Simulation summary

PET-OMat-S+D3(BJ) (machine-learned potential) predicts that BeZnS2 (P-4m2) has an energy of mixing from ZnS and BeS in the F-43m structure of 33.93 meV/atom.